amorphous Al2O3 surface with 7.2 OH groups per nm², band of the antisymmetric C-H stretch of CH3 bonded to Si (6 modes per cell) at the reacting site after the step O-H* + SiMe3(NMe2) → O-SiMe3* + HNMe2, simulation cell of 1.1 nm²
functional: r²SCAN+rVV10
remark: one small patch, and a learned potential made the glass; the product may have lower forms
d_avg of the bonds involved in the stretching mode: 1.095 angstrom
bond-parallel Cartesian force constant k_∥ between the two bonded atoms: 29.8 eV/Å²

OH-terminated α-cristobalite SiO2(101) with 4.9 single Si-OH groups per nm², band of the antisymmetric Si-C stretch of CH3 bonded to Si (mixed with the rock of CH3 bonded to Si; skeletal bend at Si bonded to two C, N and O; one mode per cell) at the reacting site after the step O-H* + SiMe2(NMe2)2 → O-SiMe2(NMe2)* + HNMe2, simulation cell of 1.6 nm²
functional: rev-vdW-DF2
remark: the product may have lower forms
d_avg of the bonds involved in the stretching mode: 1.863 angstrom

(111)-oriented silicon with hydrogen surface termination outside the reaction site, band of the Si-H stretch of SiH bonded to three Si (one mode per cell) at the reacting site after the step SiH4(g) → SiH3* + H* (at two neighbouring top atoms (bare Si and bare Si)), simulation cell of 1.2 nm²
functional: rev-vdW-DF2
remark: the product may have lower forms
d_avg of the bonds involved in the stretching mode: 1.509 angstrom

(110)-oriented germanium with hydrogen surface termination outside the reaction site, band of the antisymmetric Si-Cl stretch of Cl bonded to Si (one mode per cell) at the reacting site after the step SiH2Cl2(g) → SiHCl2* + H* (at two bonded surface atoms (bare Ge and bare Ge)), simulation cell of 1.4 nm²
functional: PBEsol
remark: the product may have lower forms
d_avg of the bonds involved in the stretching mode: 2.063 angstrom

β-Si3N4(0001) with 6.0 NH2 and 6.0 NH per nm², band of the C-H stretch of CH2 bonded to C and N (the lower in wavenumber of 2 such; 4 modes per cell) at the reacting site after the step N-H* + Hf(NEtMe)4 → N-Hf(NEtMe)3* + HNEtMe, 1.5 nm² cell
functional: r²SCAN+rVV10
remark: the product may have lower forms
d_avg of the bonds involved in the stretching mode: 1.108 angstrom
bond-parallel Cartesian force constant k_∥ between the two bonded atoms: 25.5 eV/Å²
contribution of the assigned motion to the band: 79 %

amorphous HfO2 with 6.7 F per nm², band of the Hf-F stretch of F bonded to Hf (mixed with the antisymmetric Hf-O stretch of O bonded to three Hf; one mode per cell), 1.2 nm² cell
functional: PBEsol
remark: one small patch, and a learned potential made the glass
d_avg of the bonds involved in the stretching mode: 1.895 angstrom